Relaxed structures from a DFT study of S on P's site at the perfect screw dislocation in InP (F-43m)

They can include metastable forms and reference structures, such as a clean host or a free molecule. Learned potentials proposed many of the starting structures, and made any amorphous part.

The defect in the dipole's cell (In288P287S, charge -1), relaxed in r2SCAN:
576
Lattice="22.1075 -20.4519 2.0873 21.4886 20.4519 -2.0897 0 0 16.707" pbc="T T T"
In 31.323 10.641 -1.016
P 14.4 9.726 -0.814
P 28.898 9.845 -0.791
In 14.394 7.172 -0.714
P 26.492 6.425 -0.603
P 21.651 9.803 -0.572
In 16.807 10.593 -0.642
In 24.059 10.677 -0.612
P 16.808 13.146 -0.611
In 26.46 14.114 -0.637
P 19.254 6.372 -0.549
In 21.66 7.247 -0.526
P 24.053 13.236 -0.539
In 19.208 14.025 -0.51
In 19.285 3.82 -0.39
P 19.191 16.577 -0.347
In 21.584 17.465 -0.321
In 42.36 0.415 0.028
P 21.494 20.011 -0.02
In 35.106 0.277 0.064
In 6.021 0.503 0.108
P 26.757 -3.796 0.394
In 14.699 -3.077 0.409
P 5.918 3.041 0.415
In 29.172 -2.917 0.471
In 37.4 3.756 0.475
In 31.359 0.296 0.643
P 12.347 -4.048 0.738
P 35.003 2.846 0.707
In 8.326 3.854 0.675
P 31.642 -7.189 0.835
In 12.286 -6.566 0.821
P 8.331 6.42 0.775
In 32.56 7.216 0.933
P 10.753 9.783 1.001
P 32.549 9.782 1.035
In 10.749 7.22 1.12
P 9.838 -7.251 1.188
In 34.039 -6.321 1.209
P 30.116 6.48 1.248
In 13.177 10.596 1.233
P 33.999 -3.739 1.259
In 27.689 10.71 1.323
P 13.233 2.888 1.372
In 30.075 3.953 1.409
P 15.621 6.33 1.406
P 27.696 13.271 1.415
P 11.15 -0.614 1.52
In 18.029 7.199 1.524
In 25.279 7.281 1.489
P 18.025 9.754 1.459
P 25.279 9.84 1.464
In 20.43 10.63 1.519
In 15.588 13.992 1.469
P 4.945 -3.78 1.645
In 36.432 -3.045 1.649
In 7.342 -2.874 1.566
P 27.716 2.993 1.636
In 15.632 3.774 1.574
P 22.874 6.404 1.569
P 20.424 13.185 1.574
In 22.826 14.064 1.569
P 20.495 2.963 1.729
In 22.896 3.847 1.721
P 22.798 16.617 1.746
In 13.46 0.381 1.999
In 20.587 0.417 2.043
In 27.697 0.42 1.985
P 18.195 -0.471 2.101
P 36.361 -0.507 2.125
P 25.317 -0.424 2.064
In 38.753 0.387 2.135
In 2.38 0.458 2.086
P 7.238 -0.353 2.172
P 20.803 -17.487 2.412
In 23.202 -16.599 2.416
P 23.1 -3.84 2.38
In 18.283 -3.02 2.376
In 25.505 -2.96 2.432
P 15.883 -3.898 2.522
P 38.656 2.93 2.522
In 4.716 3.879 2.521
P 23.183 -14.043 2.565
In 18.332 -13.259 2.612
In 25.59 -13.171 2.641
In 20.739 -9.825 2.611
P 20.729 -7.268 2.554
In 23.138 -6.393 2.557
P 15.922 -14.128 2.726
P 18.33 -10.698 2.671
P 25.594 -10.611 2.665
P 28.011 -7.17 2.709
In 15.893 -6.453 2.664
P 30.461 -3.733 2.685
In 11.038 -3.019 2.698
In 28.004 -9.729 2.803
P 9.553 3.124 2.835
In 13.485 -9.864 2.891
P 13.488 -7.308 2.924
In 30.435 -6.307 2.883
In 33.807 3.806 2.867
P 33.782 6.368 2.982
In 9.485 0.59 3.087
In 31.333 10.669 3.161
P 35.291 -7.304 3.272
In 8.628 -6.329 3.32
P 11.986 6.343 3.26
In 31.187 0.654 3.412
P 31.359 3.19 3.448
In 11.99 3.774 3.385
In 28.894 7.309 3.377
P 14.393 9.743 3.36
P 28.905 9.864 3.387
P 8.664 -3.755 3.518
In 32.859 -2.992 3.452
In 14.4 7.186 3.463
In 16.805 10.595 3.535
In 26.459 14.102 3.536
P 19.245 6.352 3.631
P 26.492 6.438 3.571
P 21.648 9.792 3.607
In 24.055 10.668 3.567
P 16.804 13.149 3.566
P 24.052 13.225 3.637
P 37.697 -3.91 3.704
P 16.855 2.916 3.714
In 26.504 3.881 3.714
In 21.651 7.234 3.653
In 19.207 14.026 3.669
In 40.087 -3.023 3.844
In 3.705 -2.947 3.781
P 24.105 3.003 3.827
In 19.265 3.796 3.793
P 19.185 16.58 3.836
In 21.579 17.469 3.863
P 21.781 -0.449 4.148
P 28.944 -0.361 4.12
In 16.894 0.38 4.128
In 24.151 0.456 4.128
P 14.455 -0.49 4.245
P 40.032 -0.476 4.157
P 3.536 -0.413 4.165
In 42.41 0.417 4.187
In 5.907 0.458 4.248
P 21.482 20.014 4.184
In 35.267 0.384 4.292
In 21.89 -2.995 4.447
P 24.424 -17.448 4.485
In 19.573 -16.647 4.526
P 19.492 -3.878 4.474
In 19.52 -6.431 4.639
P 26.737 -3.785 4.571
In 14.635 -3.035 4.584
P 5.942 3.019 4.595
P 19.556 -14.088 4.685
P 26.803 -14.018 4.735
In 21.963 -13.211 4.66
P 21.957 -10.653 4.703
In 24.368 -9.779 4.74
P 17.116 -7.303 4.738
P 24.36 -7.221 4.667
In 29.145 -2.889 4.659
P 32.95 -0.614 4.74
In 37.435 3.775 4.667
In 17.122 -9.858 4.774
In 26.771 -6.343 4.764
In 14.717 -13.275 4.85
In 29.212 -13.165 4.918
P 14.716 -10.721 4.937
P 29.212 -10.612 4.908
P 12.194 -3.778 4.888
P 35.033 2.9 4.877
In 8.325 3.964 4.897
P 31.642 -7.247 5.014
In 12.232 -6.372 4.99
P 8.316 6.494 4.967
In 31.636 -9.803 5.137
In 32.542 7.231 5.114
P 10.755 9.781 5.182
P 32.547 9.795 5.212
In 10.756 7.224 5.296
P 9.834 -7.214 5.369
In 34.092 -6.555 5.373
P 34.152 -4.035 5.417
P 30.106 6.487 5.449
In 13.184 10.57 5.44
In 27.681 10.706 5.502
P 13.216 2.827 5.587
In 30.085 3.939 5.566
P 15.611 6.312 5.586
P 18.022 9.748 5.635
P 25.275 9.833 5.644
P 27.679 13.261 5.598
In 7.366 -2.92 5.719
P 22.871 6.404 5.749
In 18.022 7.188 5.702
In 25.278 7.274 5.671
In 20.429 10.627 5.696
P 20.427 13.184 5.75
In 15.591 13.981 5.656
In 22.832 14.066 5.745
P 4.954 -3.797 5.817
In 36.502 -3.081 5.81
P 27.698 3.045 5.815
In 15.618 3.748 5.767
P 20.496 2.962 5.908
In 22.897 3.849 5.905
P 22.811 16.622 5.92
In 9.461 0.554 6.041
In 27.717 0.496 6.144
P 18.185 -0.483 6.202
P 36.555 -0.548 6.246
P 25.337 -0.404 6.238
In 20.567 0.414 6.193
P 7.122 -0.413 6.301
In 38.888 0.386 6.298
In 2.379 0.455 6.305
In 13.357 0.345 6.433
In 18.267 -3.027 6.538
P 20.806 -17.488 6.586
In 23.203 -16.606 6.589
P 23.1 -3.834 6.565
In 25.501 -2.942 6.616
P 23.184 -14.05 6.74
P 20.729 -7.264 6.738
In 23.138 -6.389 6.74
P 15.87 -3.91 6.656
P 38.684 2.918 6.7
In 4.712 3.876 6.674
In 18.337 -13.251 6.793
In 25.59 -13.177 6.819
P 25.583 -10.622 6.84
In 20.74 -9.821 6.793
In 15.891 -6.464 6.825
P 30.404 -3.813 6.823
P 15.929 -14.115 6.916
P 18.332 -10.691 6.856
P 27.988 -7.21 6.878
In 13.482 -9.86 7.03
In 27.997 -9.765 6.976
P 13.478 -7.303 7.022
In 30.409 -6.369 7.05
P 32.935 -0.621 6.996
P 9.543 2.988 6.966
In 11.044 -3.127 7.131
In 33.735 3.773 7.051
P 33.766 6.347 7.15
In 31.322 10.653 7.344
In 32.842 -3.153 7.386
P 11.97 6.34 7.437
P 35.298 -7.339 7.507
In 8.607 -6.35 7.513
In 11.942 3.777 7.539
P 11.152 -0.611 7.611
P 31.315 3.038 7.576
In 14.394 7.168 7.646
In 28.881 7.324 7.554
P 14.397 9.721 7.554
P 28.893 9.871 7.571
P 8.615 -3.791 7.733
In 16.805 10.588 7.714
In 24.062 10.675 7.747
P 16.806 13.141 7.75
In 26.463 14.11 7.721
P 19.257 6.371 7.811
P 26.488 6.438 7.758
In 21.664 7.244 7.836
P 21.653 9.801 7.787
P 24.055 13.234 7.819
In 19.207 14.021 7.846
P 37.695 -3.922 7.906
P 16.892 2.932 7.9
In 26.508 3.88 7.918
In 40.08 -3.03 8.032
In 3.721 -2.936 7.952
P 24.105 3.003 8.012
In 19.291 3.819 7.976
P 19.19 16.573 8.015
In 21.583 17.461 8.036
P 28.854 -0.443 8.236
In 35.128 0.303 8.223
P 21.744 -0.441 8.327
In 17.104 0.404 8.308
In 24.132 0.452 8.296
P 21.492 20.006 8.348
P 14.771 -0.533 8.4
P 40.002 -0.489 8.39
P 3.626 -0.398 8.35
In 42.375 0.412 8.392
In 31.174 0.591 8.419
In 6.024 0.501 8.465
In 21.876 -2.987 8.626
P 24.417 -17.448 8.666
In 19.588 -16.642 8.708
P 19.473 -3.869 8.65
P 26.726 -3.812 8.737
In 21.966 -13.214 8.836
P 24.354 -7.232 8.844
In 19.508 -6.425 8.818
In 14.702 -3.073 8.765
In 29.141 -2.949 8.833
P 5.918 3.039 8.772
In 37.396 3.733 8.824
P 19.562 -14.088 8.862
P 26.803 -14.02 8.915
P 21.958 -10.658 8.88
In 24.366 -9.787 8.919
P 17.098 -7.294 8.918
In 26.765 -6.363 8.939
In 14.695 -13.263 9.03
In 17.107 -9.854 8.954
P 34.995 2.817 9.01
In 8.326 3.853 9.031
In 29.206 -13.15 9.129
P 14.689 -10.696 9.113
P 29.21 -10.6 9.098
P 12.35 -4.044 9.094
P 8.331 6.418 9.133
P 31.632 -7.243 9.19
In 12.288 -6.561 9.178
In 31.64 -9.8 9.319
In 32.556 7.228 9.287
P 10.751 9.78 9.364
P 32.553 9.793 9.392
P 9.84 -7.24 9.545
In 34.051 -6.447 9.54
P 34.064 -3.894 9.531
In 10.748 7.219 9.479
P 30.115 6.501 9.61
In 13.173 10.602 9.603
P 13.233 2.891 9.73
In 30.133 3.963 9.695
In 27.691 10.712 9.692
P 15.619 6.337 9.77
P 18.022 9.758 9.819
P 25.282 9.841 9.826
P 27.698 13.274 9.777
In 15.575 14.006 9.819
In 7.343 -2.875 9.922
P 11.151 -0.612 9.874
In 15.631 3.78 9.934
P 22.88 6.404 9.933
In 18.028 7.202 9.881
In 25.286 7.281 9.855
In 20.428 10.632 9.875
P 20.42 13.187 9.933
In 22.823 14.063 9.925
P 4.947 -3.783 10.003
In 36.451 -3.042 9.972
P 27.749 3.008 9.979
P 20.509 2.964 10.097
In 22.913 3.847 10.097
P 22.794 16.616 10.105
In 27.703 0.435 10.321
P 36.26 -0.516 10.383
P 25.321 -0.422 10.407
In 13.46 0.384 10.355
In 20.595 0.419 10.425
In 2.378 0.456 10.446
P 18.202 -0.468 10.467
P 7.24 -0.354 10.529
In 38.675 0.359 10.459
P 23.102 -3.84 10.735
In 18.286 -3.018 10.737
P 20.804 -17.491 10.773
In 23.202 -16.603 10.774
In 25.51 -2.957 10.791
P 23.178 -14.048 10.922
P 20.727 -7.271 10.909
In 23.135 -6.392 10.914
P 15.886 -3.895 10.879
P 38.636 2.906 10.876
In 4.716 3.881 10.878
In 18.325 -13.269 10.967
In 25.585 -13.179 10.997
P 18.327 -10.706 11.025
P 25.584 -10.621 11.02
In 20.735 -9.829 10.967
In 15.897 -6.45 11.021
P 30.444 -3.794 10.977
P 15.916 -14.147 11.075
P 27.993 -7.194 11.058
In 11.04 -3.017 11.053
In 13.489 -9.859 11.247
In 27.992 -9.745 11.158
In 30.416 -6.339 11.227
In 31.341 0.551 11.246
P 9.554 3.127 11.191
In 33.789 3.761 11.207
P 13.492 -7.303 11.28
P 33.788 6.336 11.316
In 9.486 0.592 11.443
In 31.335 10.669 11.518
In 32.871 -2.979 11.573
P 11.986 6.35 11.619
P 35.277 -7.3 11.658
In 8.629 -6.326 11.678
P 31.366 3.08 11.735
In 11.989 3.78 11.741
In 28.911 7.295 11.742
P 14.385 9.763 11.733
In 14.396 7.203 11.824
P 28.911 9.855 11.754
P 8.666 -3.753 11.874
P 26.508 6.43 11.934
In 16.799 10.611 11.89
In 24.055 10.67 11.923
P 16.79 13.165 11.922
In 26.458 14.104 11.893
P 19.245 6.355 11.986
In 21.651 7.237 12.008
P 21.648 9.794 11.962
P 24.052 13.227 11.993
In 19.194 14.036 12.023
P 37.672 -3.897 12.059
In 3.702 -2.948 12.137
P 16.857 2.917 12.069
In 26.561 3.868 12.068
In 40.064 -3.021 12.196
P 24.151 3.001 12.195
In 19.266 3.799 12.15
P 19.165 16.59 12.193
In 21.563 17.472 12.216
P 29.08 -0.336 12.351
P 39.977 -0.474 12.494
P 3.536 -0.414 12.522
P 21.828 -0.441 12.517
In 16.894 0.381 12.488
In 24.218 0.45 12.508
In 42.365 0.413 12.534
P 21.462 20.018 12.526
P 14.455 -0.488 12.601
In 35.072 0.238 12.628
In 5.906 0.46 12.604
P 32.791 -0.781 12.721
P 24.424 -17.45 12.843
P 19.504 -3.875 12.831
In 21.905 -2.989 12.807
In 19.553 -16.661 12.882
P 26.781 -3.77 12.909
In 14.636 -3.034 12.94
P 5.944 3.022 12.95
P 19.547 -14.099 13.04
In 21.955 -13.215 13.016
P 24.368 -7.215 13.02
In 19.525 -6.429 12.995
In 29.207 -2.852 12.961
In 37.395 3.735 13.022
P 26.805 -14.016 13.09
P 21.956 -10.655 13.058
In 17.122 -9.862 13.128
In 24.368 -9.775 13.095
P 17.12 -7.305 13.093
In 26.782 -6.326 13.113
In 14.715 -13.29 13.201
P 12.195 -3.777 13.243
P 35.001 2.817 13.207
In 29.213 -13.158 13.274
P 14.718 -10.732 13.289
P 29.215 -10.604 13.262
In 12.233 -6.371 13.346
In 8.327 3.971 13.251
P 8.319 6.503 13.322
P 31.644 -7.224 13.367
In 32.566 7.213 13.448
In 31.635 -9.777 13.493
P 10.754 9.805 13.539
P 32.553 9.778 13.562
P 9.835 -7.215 13.725
In 34.079 -6.456 13.746
P 34.09 -3.942 13.737
In 10.756 7.244 13.651
P 30.145 6.429 13.802
In 13.171 10.624 13.804
P 13.214 2.827 13.939
In 30.162 3.869 13.868
P 15.61 6.314 13.937
In 27.681 10.703 13.858
In 25.28 7.27 14.02
P 18.02 9.754 13.985
P 25.276 9.829 13.998
In 20.426 10.633 14.047
P 27.679 13.258 13.953
In 15.578 14.006 14.014
In 7.365 -2.919 14.073
In 15.615 3.75 14.117
P 22.874 6.402 14.101
In 18.019 7.195 14.053
P 20.424 13.191 14.099
In 22.829 14.071 14.096
P 4.954 -3.796 14.172
In 36.451 -3.053 14.164
P 27.776 3.027 14.185
P 20.506 2.962 14.259
In 22.909 3.847 14.251
P 22.807 16.627 14.268
In 9.461 0.556 14.394
In 20.584 0.414 14.546
In 27.923 0.473 14.46
P 18.199 -0.483 14.555
P 36.456 -0.529 14.627
P 25.483 -0.384 14.599
In 38.799 0.362 14.638
P 7.123 -0.412 14.654
In 2.365 0.458 14.653
In 13.352 0.346 14.786
P 20.794 -17.491 14.941
In 23.193 -16.606 14.942
P 23.135 -3.821 14.919
In 18.272 -3.027 14.891
P 15.874 -3.911 15.009
In 25.548 -2.931 14.957
In 4.712 3.882 15.026
P 23.184 -14.048 15.093
In 18.324 -13.264 15.148
In 20.74 -9.821 15.148
P 20.739 -7.261 15.093
In 23.15 -6.379 15.092
P 38.662 2.909 15.057
In 25.591 -13.168 15.172
P 18.33 -10.7 15.21
P 25.593 -10.61 15.193
P 28.013 -7.179 15.228
In 15.893 -6.466 15.178
P 30.45 -3.733 15.164
P 15.917 -14.144 15.268
In 28.008 -9.738 15.326
P 9.543 2.991 15.318
In 13.485 -9.866 15.38
P 13.479 -7.308 15.375
In 30.432 -6.292 15.392
In 33.821 3.739 15.388
In 11.042 -3.128 15.483
P 33.759 6.315 15.5
P 32.981 -0.341 15.631
In 32.866 -2.871 15.706
P 11.971 6.344 15.786
P 35.272 -7.276 15.886
In 8.606 -6.351 15.867
In 11.941 3.78 15.89
In 28.891 7.293 15.886
P 11.148 -0.612 15.965
S 31.341 3.024 16.006
P 8.614 -3.793 16.086
P 16.888 2.929 16.245
P 37.664 -3.899 16.266
In 3.717 -2.932 16.303
In 26.52 3.868 16.254
In 40.054 -3.021 16.392
P 24.116 2.997 16.356
In 24.186 0.444 16.623
P 14.767 -0.536 16.748
P 39.98 -0.475 16.727
P 3.622 -0.394 16.695
P 21.782 -0.437 16.669
P 28.981 -0.39 16.677
In 17.099 0.401 16.652
P 24.416 -17.444 17.016
P 19.483 -3.867 17
In 21.889 -2.985 16.97
In 19.566 -16.648 17.06
P 19.559 -14.09 17.215
In 21.964 -13.213 17.188
P 21.963 -10.655 17.233
P 24.369 -7.223 17.197
In 19.51 -6.425 17.169
P 26.809 -14.012 17.266
In 17.104 -9.859 17.305
In 24.373 -9.779 17.271
P 17.1 -7.297 17.27
In 26.783 -6.349 17.288
In 14.693 -13.278 17.38
P 29.221 -10.578 17.45
In 29.211 -13.133 17.482
P 14.685 -10.708 17.465
In 31.646 -9.756 17.672
